Calculated properties

[r2SCAN+rVV10] Zn2(BF4)As (C2): shear modulus = 15 GPa, Young's modulus = 39 GPa
[r2SCAN+rVV10] tetragonal Ag1 Cd1 Hg1 In1 S4 (101) surface (I-4) (remark: may be polar): surface energy = 0.61 J/m²